First-principles data

compound	symmetry	theory	valence spin splitting [meV]	valence spin splitting coefficient α [eV Å]	conduction spin splitting [meV]	conduction spin splitting coefficient α [eV Å]
KCoC4O4	C2/c	r²SCAN + SOC	0.00	0.00	0.00	0.00
K2Na2ThSe4	No. 12	r²SCAN + SOC	0.00	0.00	0.00	0.00